Simulation summary

vdW-DF-C09 predicts that the V_Ge^{0} defect in Ge2Sc2Te5 (P-3m1) (36-atom cell, from the pure elements) (remark: doubtful: it includes the strain energy of another functional's geometry) has a defect formation enthalpy ΔHf of 0.63 eV.
PBEsol gives Ge3Si5 (Amm2) (remark: doubtful: the gap is so narrow that the bands may be inverted) a conduction-band effective mass of 0.29 m0.
SCAN predicts that Co2HfSi2 (I4/mmm) has a density of states within about 0.2 eV of the Fermi energy of 0.389 states/eV per atom.
PBE gives a (100)-oriented tetragonal MoO2 surface (11.7 Å film) a surface energy σ of 1.17 J m⁻².
SCAN gives the Ta_Hf defect in C2HfSi (R3m) (1 in 7) a calculated maximum bandgap in the neighbourhood of the Fermi energy of 1.362 eV and a calculated electronic gap between occupied and empty levels of 0.000 eV.
LDA predicts that the (010) surface of Ge2SeTe (Cm) (4.0 Å film) (remark: doubtful: it includes the strain energy of another functional's geometry) has a surface energy σ of 0.38 J m⁻².
PBE predicts that a (110)-oriented MoNW surface (I4_1md) (4.5 Å film) has a density of states within about 0.2 eV of the Fermi energy of 1.026 states/eV per atom.
PBEsol gives the B_C defect (next to 3 Ge and 1 Si) in CGeSi3 (P1) (1 in 6) a unit-cell edge length a of 3.494 angstrom, a b-axis lattice constant of 5.175 angstrom, a c lattice constant of 9.509 angstrom, a ⟨dNN⟩ (dopant site, 4-fold coordination) of 2.055 angstrom and a lattice volume change on a per-atom basis of 0.590 %.
PBEsol predicts that CaCdO4Zn2 (Amm2) has a bulk modulus K of 104 GPa.
LDA predicts that GeSb2Se2Te2 (R3m) (remark: doubtful: the gap is so narrow that the bands may be inverted) has a conduction-band effective mass of 0.13 m0.
LDA predicts that a (0001)-oriented hexagonal Si2V surface (6.3 Å film) (remark: doubtful: it includes the strain energy of another functional's geometry) has a surface energy σ of 2.55 J m⁻².
vdW-DF-cx gives a (11-20)-oriented CCaFKO3 surface (P-6m2) (5.2 Å film) a CBM depth below vacuum of 1.23 eV.
PBEsol gives the (10-10) surface of SnPb2SeTe2 (P-3m1) (15.4 Å film) a surface energy σ of 0.42 J m⁻².
HSE06@PBE gives a freestanding sheet of Al2SeTe an E_vac − E_VBM of 5.90 eV.
r2SCAN gives CHf3N2 (P6_322) a density of states within about 0.4 eV of the Fermi energy of 0.251 states/eV per atom.
MACE-MPA-0 (machine-learned potential) predicts that a (110)-oriented full-Heusler MnNi2Sn surface (6.3 Å film) has a surface energy σ of 1.26 J m⁻².